Computed values

r²SCAN predicts that SrPtSeO6 (P312) has an average electron effective mass of 2.10 mₑ.
r²SCAN+rVV10 gives C8H20Cl4CuN2O4 (P21/c) a mh* along c of 1.7 mₑ and a hole effective mass along the b axis of 1.9 mₑ.